First-principles data

r²SCAN run on triclinic BaSi₇N₁₀ [P1, #1] finished: heat of formation = -1.2 eV atom⁻¹
r2SCAN+U+rVV10 run on Cu3TaO4 [C2/c], no spin finished: heat of formation = -1.6 eV atom⁻¹
HSE06+D3 run on monoclinic Rb₃Li₂SiAs₃ [C2/m, #12] finished: heat of formation = -0.7 eV atom⁻¹
HSEsol run on monoclinic RhTaO₄ [P2/c, #13] finished: heat of formation = -2.1 eV atom⁻¹
HSE06 run on KY3H2F8 [F-43m] finished: heat of formation = -3.4 eV atom⁻¹
HSEsol run on triclinic Ba₂₄In₁₅SbP₃₂ [P1, #1] finished: heat of formation = -0.9 eV atom⁻¹
PBEsol run on Cr4C3 [C2/m] finished: heat of formation = -0.1 eV atom⁻¹
r²SCAN run on rhombohedral Zr₁₅Co₁₃Bi₁₅ [R3m, #160] finished: heat of formation = -0.4 eV atom⁻¹